Calculations on LuAgSn (P6_3mc) (in the unit cell of ScAgSn) with BLYP yield a density of states within about 0.2 eV of the Fermi level of 0.158 states/eV per atom. Calculations on Li2ScRhO4 (P2/m) with DFT-PBEsol yield a transverse speed of sound in a polycrystal of 3.592 km/s and an elastic Debye temperature of 563.4 K. With r²SCAN+D3(BJ)-ATM, we obtain for CdPt5As (P4/mmm) a theoretical band gap of 0.00 eV. Calculations on MgCd2Nd (Fm-3m) with DFT-PBEsol yield a net moment of 0.88 μB/atom. With rev-vdW-DF2, we obtain for Ge2Sb2Se5 (R3m) an elastic constant C44 of 8.72 GPa and a Poisson's ratio (Hill average) of 0.324. Calculations on Mn3Pt2 (P4/mmm) (under uniaxial strain of -1% in the [100] direction) with DFT-r2SCAN (remark: not the ground state; doubtful) yield an energy relative to the unstrained cell of 0.760 meV/atom and a uniaxial stress, positive in tension of -1.632 GPa. Calculations on Ba2AuSb (P4/mmm) with PET-OMat-S (machine-learned potential) yield a shear modulus (Hill average) of 13.98 GPa, a Young's modulus (Hill average) of 36.22 GPa, an energy relative to the Fm-3m structure of 81.13 meV/atom, a Poisson's ratio (Hill average) of 0.295, a longitudinal speed of sound in a polycrystal of 2.665 km/s and a transverse speed of sound in a polycrystal of 1.436 km/s. With SG4, we obtain for BaYAg4 (C2/m) a density of states within about 0.4 eV of the Fermi level of 0.593 states/eV per atom.